Computed values

With DFT-PBEsol, we obtain for tetragonal In3CdCo4 [P4/mmm] a lowest optical phonon at the zone centre (negative if imaginary) of 79.40 cm⁻¹.